zinc blende indium monophosphide, defect pair of S replacing P and a P-on-In antisite, lowest-energy configuration for each charge state
functional: DD-r2SCAN
relaxation volume in charge state +1 with the Fermi level at the valence band maximum: -5.8 Å³
relaxation volume for q = +1, EF at the CBM: 8.3 Å³
biaxial strain coefficient of the formation energy ((001) plane, tensile strain positive) in charge state +1, Fermi energy at the valence-band maximum: 23 meV/%
strain derivative of the defect formation energy for uniaxial stress along [110] (tensile strain positive), charge state +1, EF at the VBM, minimum over defect orientations: -48 meV/%
formation energy change per unit tensile strain under [110] uniaxial stress, highest value over orientations, q = +1, EF at the valence band maximum: 71 meV/%

divanadium nitride [P-31m], Na solute, chemical potentials bounded by the elemental phases or spontaneous vacancy formation, competing compounds not considered
functional: PBEsol on r2SCAN geometries
remark: not checked against measurements
activation energy for interstitial diffusion at equilibrium under V-rich conditions, referenced to the most stable site: 4.51 eV
activation energy for interstitial diffusion at equilibrium under N-rich conditions, referenced to the most stable site: 6.20 eV

gaseous Sr(O2CH)2, name: bis(formato)strontium
functional: binary-encounter-Bethe (BEB) theory on Hartree-Fock orbitals with an ωB97M-V threshold
remark: not checked against measurements
total electron impact ionisation cross-section at 12 eV: 0.112 Å²
total electron impact ionisation cross-section at 15 eV: 1.02 Å²

TaN [P-62m], Fe migration by the interstitial mechanism
functional: RPBE on r2SCAN geometries
remark: not checked against measurements; may not be converged with the cell's size; a lower path may be missing
formation energy of the highest transition state for Fe migration, referenced to bulk Fe: 7.44 eV

metallic silver [Fm-3m], sheared along [1-10] on (111), cell otherwise free to relax
functional: r²SCAN
minimum eigenvalue of the acoustic tensor at 10.5% shear strain: 4.1 GPa

Al3Y intermetallic [P6_3/mmc], defect pair of a vacancy on the Al sublattice and interstitial O, in a hole beside the vacant site
functional: RPBE
remark: not checked against measurements
defect formation energy relative to the lowest-energy O site at the Al-rich limit where a native defect becomes spontaneous: 1.33 eV
defect formation energy relative to the lowest-energy O site at the Y-rich limit where a native defect becomes spontaneous: 0.31 eV
defect formation energy relative to the lowest-energy O site, with chemical potentials halfway between their extremes: 0.82 eV

CH3CHI adsorbed on Ru(0001) already carrying 9.8 O adatoms per square nanometre, simulation cell of 1.02 nm² in the surface plane
functional: rev-vdW-DF2
remark: this method missed its lab check on clean surfaces
formation energy relative to CH4(g), HI(g) and H2(g): 0.74 eV
coverage-induced change in adsorption energy from the clean surface (positive if weaker): -1.14 eV

tantalum heminitride [P-31m], Fe replacing Ta, chemical potentials bounded by the elemental phases or spontaneous vacancy formation, competing compounds not considered
functional: RPBE on r2SCAN geometries
remark: not checked against measurements
dissolution energy of Fe from bulk Fe (Ta-rich): 1.85 eV
dissolution energy of Fe from bulk Fe (N-rich): 0.67 eV

amorphous mixed oxide of indium, gallium and zinc in the atomic proportions 2:1:3, O atom (bonded to 4 Zn; 3.69 Å from the defect) at interstitial H (charge +1; as a hydroxyl; nearest metals Zn at 2.3 Å, Zn at 2.5 Å, Zn at 2.5 Å, Zn at 2.6 Å and Ga at 2.8 Å)
functional: r²SCAN
remark: such values missed their lab check; a learned potential made the glass
electric quadrupole coupling constant C_Q of the O-17 nucleus: -1.53 MHz
electric-field-gradient (EFG) asymmetry η: 0.70

dissociation of adsorbed Si3H8 into SiH3SiHSiH3* and H* on Si-terminated NiSi2(111) bearing 1.7 PF3 per nm², simulation cell of 1.15 nm² in the surface plane
functional: RPBE//rev-vdW-DF2
remark: it binds differently on the clean surface
ETS(covered) − ETS(clean), both relative to the gas phase: 0.13 eV

amorphous Zr2Al2O7, one Ne atom, at one cell's bottleneck, in a ring of 4 Al, 1 Zr and 5 O atoms, centred 1.46 Å from the nearest atom of the undisturbed glass, closest contact Ne to O 2.18 Å, at the transition state
functional: r2SCAN+rVV10
remark: a learned potential made the glass; bonds of the glass change
guest harm. vib. freq. (highest, glass fixed): 420 cm⁻¹
2nd highest guest harmonic frequency in the frozen-host approximation: 290 cm⁻¹

O-substituted BAs (F-43m, 1.56% O occupancy on the As site, 5.7×10²⁰ cm⁻³), host at its undoped r2SCAN lattice constants, regularly spaced neutral dopants with local mm2 symmetry, without spin-orbit effects
functional: TASK on r2SCAN geometries
remark: not checked against measurements; another form is close in energy, and other methods may prefer it
shift on doping of the fourth-lowest level into which the valence band edge splits (majority spin): 0.778 eV
spectral weight of the fourth-lowest level into which the valence band edge splits (majority spin): 7 %